First-principles data

Within r²SCAN, tetragonal Be1 Cd3 Te4 in #121 is found to have a magnetic moment of 0.00 μB per atom.